We ran HSE06 on r²SCAN geometries on an O atom (bonded to 2 In, 1 Ga and 1 Zn; 2.95 Å from the defect) at interstitial H (charge +1; as a hydroxyl; nearest metals Ga at 2.5 Å, Zn at 2.7 Å, Zn at 2.7 Å, In at 2.8 Å and Zn at 2.8 Å) in a-InGaZnO4 model prepared by cooling at 3 K/ps (remark: such values missed their lab check; a learned potential made the glass) and found that its C_Q(¹⁷O) is 4.37 MHz.